When Ru3Co2 [I4/mmm, tetragonal] (-2.4% uniaxial strain parallel to [001]) is calculated with HSEsol, the calculated band gap is 0.00 eV.